First-principles data

According to the study of a defect (r2SCAN, against HSE06's band edges), a fluorine interstitial defect in BeGaAlO4 (Imma, orthorhombic) has a defect's formation energy in mid-gap, under the growth that favours it of 3.62 eV and a mid-gap cost of interstitial F from its element of 0.69 eV.
At the DFT (r2SCAN) level, Ca8Ni3Au5 (Cmm2, orthorhombic) shows a density of 6.41 g/cm³, an energy above competing phases of 64 meV/atom, a cohesive energy of 3.52 eV/atom and a states at Fermi level of 0.39 per eV per atom.
According to r2SCAN+rVV10, Cs2YCuP2 (P-4m2) has a formation energy of -0.78 eV per atom.
According to DFT (r2SCAN), SrNdCu4 (C2/m, monoclinic) has a formation energy of -0.11 eV per atom.